DFT results

r2SCAN meta-GGA run on (1 1 0) orthorhombic VGeSi surface (space group F222, no. 22), film 4.1 angstroms in thickness (remark: doubtful: it includes the strain energy of another functional's geometry) finished: surface energy per unit area = 1.65 J m-2
SevenNet-l3i5 (machine-learned potential) run on rhombohedral ordered Sn0.5Ge0.5Se0.5Te0.5 (space group R3m, no. 160), Sb on the Te site, 1 of 7 replaced finished: energy of substitution = 0.66 eV
DFT-LDA run on monoclinic HfNbS4 (space group P2/m, no. 10) finished: N(E) within ~0.2 eV of EF = 0.390 states/eV per atom
DFT (PBEsol) run on tetragonal TaBi (space group I41md, no. 109) finished: mean atomic volume = 22.6 Å³ per atom
DFT (PBEsol) run on Nb2CSn MAX phase, Pb on the Sn site, 1 of 8 replaced finished: energy of substitution = 0.71 eV
PBE+D3(BJ) run on trigonal VSn3S8 (space group P-3m1, no. 164), sheet, 1-layer-thick film finished: total magnetic moment per atom = 0.08 Bohr magnetons per atom
r2SCAN+D3(BJ) run on rock-salt NaF (space group Fm-3m, no. 225) finished: theoretical electronic band gap = 7.34 eV [experimental value: band gap 11.5 eV (approximate)]
DFT (PBE) run on (11-20) rhombohedral Li4AgCuSb2 surface (space group R3m, no. 160), film 4.6 angstroms in thickness finished: surface energy per unit area = 0.45 J m-2
DFT-LDA run on orthorhombic TaW3Si8 (space group Cmmm, no. 65) finished: N(E) within ~0.4 eV of EF = 0.232 states/eV per atom
vdW-DF run on orthorhombic ordered Mg0.5Cd0.5S0.5Se0.5 (space group Pmm2, no. 25), neutral S-on-Se antisite defect (site 1 of 3), 24-atom supercell, elemental reference states (remark: doubtful: it includes the strain energy of another functional's geometry) finished: formation enthalpy = -0.76 eV
PET-OMat-S (machine-learned potential) run on monoclinic ordered W0.5Mo0.5InAs (space group C2/m, no. 12) finished: formation enthalpy = 0.28 eV/atom
r2SCAN meta-GGA run on Zr4Se5S3 (space group P1) finished: maximum zone-centre phonon frequency ω_max of the modelled cell = 330.3 cm^-1, mixing energy relative to ZrS2 and ZrSe2 in the P21/c structure = 17.59 meV atom⁻¹